DFT results

compound	system	method	remark	initial-state O 1s binding-energy shift (relative to its element's mean in the defect-free film) [eV]	initial-state O 1s binding-energy shift (relative to the same atom without the defect) [eV]
amorphous In-Ga oxide (In:Ga = 1:1)	O atom (bonded to 2 In and 1 Ga; 2.68 Å from the defect) at an O vacancy holding one H (charge -1; as H on metal; the missing O was bonded to 2 In and 1 Ga; nearest metals Ga at 1.7 Å, In at 2.3 Å, In at 2.4 Å, Ga at 3.1 Å and In at 3.2 Å)	DFT (r2SCAN)	not checked against measurements; a learned potential made the glass; metals trap two of the electrons, and in HSE06 such forms are almost never as stable as charge +1; without the cell's charged background, about 0.2 eV higher per unit of positive charge; with the core hole its sign may differ	-0.15	0.15